Computed values

With B3LYP-D4/C-PCM, we obtain for the first transition state in the aqueous cleavage of the Ge-Ge bond of GeHF2-GeH3 (a cluster model of germanium) by HF (3 further explicit waters, etchant at 1 mol/L, associative path; at this point: Ge-F forms and H transfer) a Ge–Ge_LG distance (LG: leaving group) of 2.438 angstrom, an imaginary frequency magnitude of 147 1/cm, a d(Ge–F) of the forming bond of 2.307 angstrom and an entering group–reaction centre–leaving group angle of 88 deg.
Calculations on the third transition state in the aqueous cleavage of the Ge-Ge bond of GeH(GeH3)(OH)-GeH3 (a cluster model of germanium) by OH⁻ (3 further explicit waters, etchant at 1 mol/L, associative path; at this point: H transfer) with B3LYP-D4/C-PCM yield a Ge–Ge_LG distance (LG: leaving group) of 4.181 angstrom and an imaginary frequency magnitude of 1321 1/cm.
With B3LYP-D4/C-PCM, we obtain for the first transition state in the aqueous oxidation of the Ge-Ge bond of GeH2F-GeH3 (a cluster model of germanium) by H2O2 (3 further explicit waters, etchant at 1 mol/L, multistep oxidation; at this point: Ge-O forms and 2 H transfers) a Ge–Ge_LG distance (LG: leaving group) of 2.441 angstrom, an imaginary frequency magnitude of 458 1/cm, a d(Ge–O) of the forming bond of 2.048 angstrom and an entering group–reaction centre–leaving group angle of 88 deg.
With B3LYP-D4/C-PCM, we obtain for the third transition state in the aqueous cleavage of the Ge-Ge bond of GeF3-GeH3 (a cluster model of germanium) by F⁻ (3 further explicit waters, etchant at 1 mol/L, associative path; at this point: Ge-Ge breaks and H transfer) a Ge–Ge_LG distance (LG: leaving group) of 3.685 angstrom and an imaginary frequency magnitude of 64 1/cm.
Calculations on the second transition state in the aqueous oxidation of the Ge-Ge bond of Ge(GeH3)3-GeH3 (a cluster model of germanium) by HO2⁻ (3 further explicit waters, etchant at 1 mol/L, multistep oxidation; at this point: Ge-O forms and O-O breaks) with B3LYP-D4/C-PCM yield a Ge–Ge_LG distance (LG: leaving group) of 3.108 angstrom, an imaginary frequency magnitude of 415 1/cm, a d(Ge–O) of the forming bond of 2.734 angstrom and an entering group–reaction centre–leaving group angle of 37 deg.
With B3LYP-D4/C-PCM, we obtain for the first transition state in the aqueous cleavage of the Ge-Ge bond of GeH2F-GeH3 (a cluster model of germanium) by HF (3 further explicit waters, etchant at 1 mol/L, associative path; at this point: Ge-F forms and 2 H transfers) a Ge–Ge_LG distance (LG: leaving group) of 2.434 angstrom, an imaginary frequency magnitude of 501 1/cm, a d(Ge–F) of the forming bond of 2.068 angstrom and an entering group–reaction centre–leaving group angle of 88 deg.
Calculations on the second intermediate in the aqueous cleavage of the Ge-Ge bond of GeH2(OH)-GeH3 (a cluster model of germanium) by HF (3 further explicit waters, etchant at 1 mol/L, associative path; at this point: with the bond broken and a new group on the center) with B3LYP-D4/C-PCM yield a Ge–Ge_LG distance (LG: leaving group) of 5.537 angstrom, a d(Ge–F) of the new bond of 1.792 angstrom and an angle subtended at the central atom by the added group and the leaving group of 64 deg.
With B3LYP-D4/C-PCM, we obtain for the first intermediate in the aqueous cleavage of the Ge-Ge bond of GeH2(OH)-GeH3 (a cluster model of germanium) by HF (3 further explicit waters, etchant at 1 mol/L, associative path; at this point: adduct) a Ge–Ge_LG distance (LG: leaving group) of 2.433 angstrom, a d(Ge–F) of the new bond of 1.903 angstrom and an angle subtended at the central atom by the added group and the leaving group of 98 deg.
Calculations on the first transition state in the aqueous oxidation of the Ge-Ge bond of Ge(GeH3)(SiH3)(OH)-GeH3 (a cluster model of SiGe) by H2O2 (3 further explicit waters, etchant at 1 mol/L, multistep oxidation; at this point: Ge-O forms and 3 H transfers) with B3LYP-D4/C-PCM yield a Ge–Ge_LG distance (LG: leaving group) of 2.436 angstrom, an imaginary frequency magnitude of 401 1/cm, a d(Ge–O) of the forming bond of 2.492 angstrom and an entering group–reaction centre–leaving group angle of 83 deg.
Calculations on the second intermediate in the aqueous cleavage of the Ge-Ge bond of Ge(OH)3-GeH3 (a cluster model of germanium) by HF2⁻ (3 further explicit waters, etchant at 1 mol/L, associative path; at this point: with the bond broken and a new group on the center) with B3LYP-D4/C-PCM yield a Ge–Ge_LG distance (LG: leaving group) of 4.408 angstrom, a d(Ge–F) of the new bond of 1.760 angstrom and an angle subtended at the central atom by the added group and the leaving group of 110 deg.
Calculations on the second transition state in the aqueous cleavage of the Ge-Ge bond of Ge(SiH3)2(OH)-GeH3 (a cluster model of SiGe) by OH⁻ (3 further explicit waters, etchant at 1 mol/L, associative path; at this point: Ge-Ge breaks) with B3LYP-D4/C-PCM yield a Ge–Ge_LG distance (LG: leaving group) of 2.916 angstrom and an imaginary frequency magnitude of 96 1/cm.
Calculations on the third transition state in the aqueous cleavage of the Ge-Ge bond of Ge(GeH3)(OH)2-GeH3 (a cluster model of germanium) by HF with acetic acid (3 further explicit waters, etchant at 1 mol/L, its parts already together, associative path; at this point: 2 H transfers) with B3LYP-D4/C-PCM yield a Ge–Ge_LG distance (LG: leaving group) of 6.104 angstrom and an imaginary frequency magnitude of 275 1/cm.